Computed values

rev-vdW-DF2 run on rhombohedral antimony triiodide finished: formation energy per atom = -0.7 eV atom⁻¹ [experimental value: formation enthalpy -100.4 kJ/mol (hexagonal, 298 K)]
r²SCAN+SOC run on HfTaNb4N6 [Pm], neutral Ta-on-Nb antisite (site 1 of 4), 24-atom cell, from the pure elements (remark: doubtful: it includes the strain energy of another functional's geometry) finished: energy of formation = 0.1 eV
r2SCAN run on ScGaYAlN4 [Pm] finished: ε∞ (isotropic average) = 5.757, long-wavelength refractive index n∞ averaged over polarisation directions = 2.399
PET-MAD-S 1.6 (machine-learned potential) run on C2Si [P3m1], neutral C vacancy (site 1 of 4), under -1.2% of biaxial strain in the (0001) plane ({111} on the underlying cubic axes), 24-atom cell, Si-rich finished: energy of formation = 2.2 eV